DFT results

bare cubic TaN(100), distorted, reaction Ru(dmpd)2 → C14H21Ru* + H* (by C-H scission, on the surface's metal atoms; Ru(dmpd)2 = bis(2,4-dimethylpentadienyl)ruthenium), 1.54 nm² periodic slab, gas held at 10 Pa
functional: transition-state theory on rev-vdW-DF2//r²SCAN+rVV10
remark: this method missed its lab check on sticking probabilities; includes a rearrangement of the surface; its electronic state is in doubt; other bonds change too; the adsorbed molecule has a nearly broken bond; the ideal slab's distortion is peculiar to this cell
log10 of the net rate per site in s⁻¹, ignoring competing reactions (150 °C): 4.2
log10 of the net rate per site in s⁻¹, ignoring competing reactions (250 °C): 4.1
log10 of the net rate per site in s⁻¹, ignoring competing reactions (350 °C): 4.1
log10 of the net rate per site in s⁻¹, ignoring competing reactions (450 °C): 4.1

native copper oxide modeled as Cu$_2$O(100) with 5.6 bridging OH nm⁻², reaction O-H* + CoCp(CO)2 → O-Co(CO)2* + CpH (CoCp(CO)2 = dicarbonyl(cyclopentadienyl)cobalt), 1.43 nm² periodic slab, gas held at 10 Pa
functional: transition-state theory on rev-vdW-DF2//r²SCAN+rVV10
remark: this method missed its lab check on sticking probabilities; a structure isn't fully relaxed; its electronic state is in doubt; with estimated vibrations
log10 of the net rate per site in s⁻¹, ignoring competing reactions (150 °C): -12.2
log10 of the net rate per site in s⁻¹, ignoring competing reactions (250 °C): -10.1
log10 of the net rate per site in s⁻¹, ignoring competing reactions (350 °C): -8.6
log10 of the net rate per site in s⁻¹, ignoring competing reactions (450 °C): -7.6

OH-terminated amorphous SiO$_2$ (4.1 OH nm⁻²), reaction Ru(tmm)(CO)3 → Ru(tmm)(CO)2* + CO (Ru(tmm)(CO)3 = tricarbonyl(trimethylenemethane)ruthenium) at a full inhibitor layer of (tert-butyl)(dimethylamino)dimethylsilane (bound by SiMe2(tBu)(NMe2) + H* → SiC6H15* + C2H7N; 2.1 per nm²), 1.45 nm² periodic slab, gas held at 10 Pa
functional: transition-state theory on r²SCAN+rVV10
remark: not checked against measurements; from a constrained structure, not a true saddle; one patch of a glass that a learned potential made; the slab has a lower form; with estimated vibrations
log10 of the net rate per site in s⁻¹, ignoring competing reactions (150 °C): -20.8
log10 of the net rate per site in s⁻¹, ignoring competing reactions (250 °C): -17.1
log10 of the net rate per site in s⁻¹, ignoring competing reactions (350 °C): -14.6

bare Ru(0001), reaction [C6H15O3Si]* + Ru(EtCp)(dmpd) → dmpd* + [C6H15O3Si]Ru(EtCp)* (Ru(EtCp)(dmpd) = (2,4-dimethylpentadienyl)(ethylcyclopentadienyl)ruthenium) at a full inhibitor layer of trimethoxy(propyl)silane (bound by Si(nPr)(OMe)3 → SiC6H15O3* + ½ H2; 1.9 per nm²), 1.57 nm² cell, gas at 10 Pa
functional: transition-state theory on r²SCAN+rVV10
remark: not checked against measurements; from a constrained structure, not a true saddle; the final products' energy is unknown; with estimated vibrations
log10 of the net rate per site in s⁻¹, ignoring competing reactions (150 °C): -40.7
log10 of the net rate per site in s⁻¹, ignoring competing reactions (250 °C): -33.1
log10 of the net rate per site in s⁻¹, ignoring competing reactions (350 °C): -28.0

clean Cu(111), reaction NMe3 → C3H8N* + H* (by C-H scission; NMe3 = trimethylamine), 0.88 nm² periodic slab, gas held at 10 Pa
functional: transition-state theory on rev-vdW-DF2//r²SCAN+rVV10
remark: this method missed its lab check on sticking probabilities; assumes that the H is carried off
log10 of the net rate per site in s⁻¹, ignoring competing reactions (150 °C): -1.6
log10 of the net rate per site in s⁻¹, ignoring competing reactions (250 °C): -1.1
log10 of the net rate per site in s⁻¹, ignoring competing reactions (350 °C): -0.7
log10 of the net rate per site in s⁻¹, ignoring competing reactions (450 °C): -0.4

OH-terminated amorphous Al$_2$O$_3$ (7.2 OH nm⁻²), reaction benzotriazole → C6H4N3* + H* (by N-H scission), 1.11 nm² periodic slab, gas held at 10 Pa
functional: transition-state theory on rev-vdW-DF2//r²SCAN+rVV10
remark: this method missed its lab check on sticking probabilities; a higher saddle may lie on the way; includes a surface proton's move; one patch of a glass that a learned potential made; other bonds change too; the product can fall back, so it assumes a further step that takes 1 s; the slab has a lower form; with estimated vibrations
log10 of the net rate per site in s⁻¹, ignoring competing reactions (150 °C): -7.5
log10 of the net rate per site in s⁻¹, ignoring competing reactions (250 °C): -7.7
log10 of the net rate per site in s⁻¹, ignoring competing reactions (350 °C): -8.9
log10 of the net rate per site in s⁻¹, ignoring competing reactions (450 °C): -9.7

a-Si$_3$N$_4$ with 4.3 NH$_2$/nm² and 4.3 NH/nm², reaction [C2H3O2]* + MoOF4 → F* + [C2H3O2]MoOF3 at a full inhibitor layer of acetic acid (bound by AcOH + NH2* → C2H3O2* + NH3; 4.3 per nm²), 1.16 nm² periodic slab, gas held at 10 Pa
functional: transition-state theory on rev-vdW-DF2//r²SCAN+rVV10
remark: not checked against measurements; a higher saddle may lie on the way; an unconfirmed saddle; its edge-sharing tetrahedra may be unusually reactive; its electronic state is in doubt; one patch of a glass that a learned potential made; the by-product is still bonded; the slab has a lower form; with estimated vibrations
log10 of the net rate per site in s⁻¹, ignoring competing reactions (250 °C): -6.8
log10 of the net rate per site in s⁻¹, ignoring competing reactions (400 °C): -5.0
log10 of the net rate per site in s⁻¹, ignoring competing reactions (550 °C): -3.8

bare W(110), reaction HfI4 → HfI3* + I* at a full inhibitor layer of acetylacetone (enol) (bound by Hacac → C5H7O2* + ½ H2; 2.7 per nm²), less one molecule per cell,, 1.48 nm² cell, gas at 10 Pa
functional: transition-state theory on rev-vdW-DF2//r²SCAN+rVV10
remark: not checked against measurements; the product can fall back, so it assumes a further step that takes 1 s; with estimated vibrations
log10 of the net rate per site in s⁻¹, ignoring competing reactions (150 °C): -6.5
log10 of the net rate per site in s⁻¹, ignoring competing reactions (250 °C): -5.1
log10 of the net rate per site in s⁻¹, ignoring competing reactions (350 °C): -4.1

OH-terminated amorphous HfO$_2$ (6.7 OH nm⁻²), reaction C2H5O* + H2O → EtOH + OH* at a full inhibitor layer of ethanol (bound by EtOH + OH* → C2H5O* + H2O; 5.9 per nm²), 1.19 nm² periodic slab, gas held at 10 Pa
functional: transition-state theory on optB88-vdW//r²SCAN+rVV10
remark: r2SCAN+rVV10 missed its lab check on layers' densities and losses; one patch of a glass that a learned potential made; the reference surface relaxed to a lower form
log10 of the net rate per site in s⁻¹, ignoring competing reactions (150 °C): 2.9
log10 of the net rate per site in s⁻¹, ignoring competing reactions (250 °C): 3.5
log10 of the net rate per site in s⁻¹, ignoring competing reactions (350 °C): 3.5
log10 of the net rate per site in s⁻¹, ignoring competing reactions (450 °C): 3.3

bare Mo(110), reaction Ru(tmm)(CO)3 → Ru(tmm)(CO)2* + CO* (Ru(tmm)(CO)3 = tricarbonyl(trimethylenemethane)ruthenium) at a full inhibitor layer of butylphosphonic acid (bound by BuPO3H2 → PC4H10O3* + ½ H2; 5.9 per nm²), less one molecule per cell,, 1.54 nm² cell, gas at 10 Pa
functional: transition-state theory on r²SCAN+rVV10
remark: not checked against measurements; a structure isn't fully relaxed; from a constrained structure, not a true saddle; the final products' energy is unknown; the inhibitors move aside, over an unknown barrier; the reference layer relaxed to a lower form; with estimated vibrations
log10 of the net rate per site in s⁻¹, ignoring competing reactions (150 °C): -79.5
log10 of the net rate per site in s⁻¹, ignoring competing reactions (250 °C): -64.9
log10 of the net rate per site in s⁻¹, ignoring competing reactions (350 °C): -54.9

AlN(0001) surface terminated by NH$_2$ on three quarters of the top Al and by NH$_3$ on the remaining quarter, reaction N-H* + HfCp(NMe2)3 → N-Hf(C5H5)(NMe2)2* + HNMe2 (HfCp(NMe2)3 = (cyclopentadienyl)tris(dimethylamido)hafnium), 1.00 nm² periodic slab, gas held at 10 Pa
functional: transition-state theory on optB88-vdW//r²SCAN+rVV10
remark: r2SCAN+rVV10 missed its lab check on sticking probabilities; an upper limit; the final products' energy is unknown; the polar slab has an unscreened field; the product isn't quite the equation's
log10 of the net rate per site in s⁻¹, ignoring competing reactions (150 °C): -18.3
log10 of the net rate per site in s⁻¹, ignoring competing reactions (250 °C): -15.6
log10 of the net rate per site in s⁻¹, ignoring competing reactions (350 °C): -13.8
log10 of the net rate per site in s⁻¹, ignoring competing reactions (450 °C): -12.5

bare TiN(100), reaction OctSH → C8H17S* + H* (by S-H scission, with the H going to the surface's N; OctSH = 1-octanethiol), 1.78 nm² cell, gas at 10 Pa
functional: transition-state theory on r²SCAN+rVV10
remark: this method missed its lab check on sticking probabilities; the product can fall back, so it assumes a further step that takes 1 s
log10 of the net rate per site in s⁻¹, ignoring competing reactions (150 °C): 0.4
log10 of the net rate per site in s⁻¹, ignoring competing reactions (250 °C): -1.1
log10 of the net rate per site in s⁻¹, ignoring competing reactions (350 °C): -3.5
log10 of the net rate per site in s⁻¹, ignoring competing reactions (450 °C): -5.2

hydroxylated m-ZrO$_2$(-111) surface (4.5 bridging OH/nm²), reaction Mo(NMe2)4 → Mo(NMe2)3* + NMe2* (with further changes of bonds; Mo(NMe2)4 = tetrakis(dimethylamido)molybdenum), 1.33 nm² periodic slab, gas held at 10 Pa
functional: transition-state theory on HSE06-D3(BJ)//r²SCAN+rVV10
remark: r2SCAN+rVV10 missed its lab check on sticking probabilities; a lower path may exist; includes a rearrangement of the surface; its electronic state is in doubt; other bonds change too; with estimated vibrations
log10 of the net rate per site in s⁻¹, ignoring competing reactions (150 °C): -3.8
log10 of the net rate per site in s⁻¹, ignoring competing reactions (250 °C): -3.1
log10 of the net rate per site in s⁻¹, ignoring competing reactions (350 °C): -3.6
log10 of the net rate per site in s⁻¹, ignoring competing reactions (450 °C): -3.9

clean Co(0001), reaction Mo(C6H6)2 → C12H11Mo* + H* (by C-H scission), 0.84 nm² periodic slab, gas held at 10 Pa
functional: transition-state theory on r²SCAN+rVV10
remark: this method missed its lab check on sticking probabilities; a higher saddle may lie on the way; a structure isn't fully relaxed; assumes that the H is carried off; crowded by its periodic images; the adsorbed molecule has a nearly broken bond
log10 of the net rate per site in s⁻¹, ignoring competing reactions (150 °C): 4.2
log10 of the net rate per site in s⁻¹, ignoring competing reactions (250 °C): 4.2
log10 of the net rate per site in s⁻¹, ignoring competing reactions (350 °C): 4.1
log10 of the net rate per site in s⁻¹, ignoring competing reactions (450 °C): 4.1